First-principles data

Formula, System, Theory, Remark, Parent bulk phase energy with the monoclinic (P21/c) bulk set to zero [meV per cation]
a free-standing (001) film of 7 cation layers cut from polar orthorhombic (Pca21) ZrO2, "polar axis c, bare, faces named by its polarization as cut", r²SCAN on r²SCAN+rVV10 geometries, not checked against measurements, 50.0
isolated slab with 6 metal-atom layers built from bulk ferroelectric Pca21 HfO2 in the (001) orientation, "bulk P ∥ c, 2 H2O/face taken up in a 26 Å² cell, P+ and P− faces as cut", LDA on r²SCAN+rVV10 geometries, not checked against measurements, 48.6
isolated slab with 4 metal-atom layers built from bulk ferroelectric Pca21 Hf0.5Zr0.5O2 in the (011) orientation, "polar axis c, Hf and Zr in alternate planes, 1×2 cell, with 1 × (O²⁻ added on the positive face and O²⁻ taken off on the negative face) per 75 Å² cell, faces named by its polarization as cut", one-shot HSE06 on r²SCAN+rVV10 orbitals and geometries, not checked against measurements, 66.1